Calculated properties

Compound	Symmetry	Theory	Result
Ca2Ru3O8	C2/m	r2SCAN	enthalpy of formation -1.8 eV atom⁻¹
Zn<sub>2</sub>TaN<sub>3</sub>	Cmc2<sub>1</sub>	an optimally tuned hybrid (PBE-based)	SR exact-exchange weight from optimal tuning 19.0 %; Wannier function spread (tuning orbital) 1.79 Å²
PdIn36Te17Se18	P3m1	r2SCAN+rVV10	compression modulus 25 GPa
Ca<sub>2</sub>TiWO<sub>6</sub>	P2<sub>1</sub>/c	r2SCAN+U+rVV10	enthalpy of formation -3.1 eV atom⁻¹